Computed values

Nb5As4 (niobium arsenide) (I4/m) by r2SCAN => elastic constant (C11) 183 GPa, elastic constant (C12) 111 GPa, elastic constant (C13) 64.4 GPa, elastic constant (C33) 204 GPa, elastic constant (C44) 88.1 GPa, elastic constant (C66) 70.5 GPa
C11H9CuIN3O (P-1) by r2SCAN+rVV10 => elastic constant (C44) 2.7 GPa, elastic constant (C55) 11.0 GPa, elastic constant (C66) 4.3 GPa, elastic constant (C14) -4.3 GPa, elastic constant (C15) 4.4 GPa, elastic constant (C16) -1.9 GPa
ordered InSb0.5P0.5 (Cm) by r2SCAN+rVV10 => elastic constant (C46) 7.1 GPa
SbOSe (C2) by r2SCAN+rVV10 => elastic constant (C11) 90.6 GPa, elastic constant (C12) 10.7 GPa, elastic constant (C13) 13.8 GPa, elastic constant (C22) 31.8 GPa, elastic constant (C23) 13.4 GPa, elastic constant (C33) 28.6 GPa